Computed values

1. Ca2Pd4As3 (I-4m2): DFT (PBEsol) shear modulus 21 GPa, Young's modulus 59 GPa
2. tetragonal Er5NiS4 (I4/m, #87): r2SCAN meta-GGA shear modulus 52 GPa, Young's modulus 131 GPa
3. orthorhombic Ga2LaMg5 (Immm, #71): r²SCAN+rVV10 shear modulus 35 GPa, Young's modulus 85 GPa
4. tetragonal Cd2MgSe4Zn (I-4, #82): r²SCAN+rVV10 shear modulus 18 GPa, Young's modulus 49 GPa